Simulation summary

AsMgRu (P-62m) was studied in r2SCAN, where its energy of formation equals -0.43 eV/atom.